First-principles data

ytterbium oxychloride (YbOCl) in R-3m, rhombohedral, at a pressure of 2 GPa / r2SCAN+D3(BJ) / calculated bandgap: 0.00 eV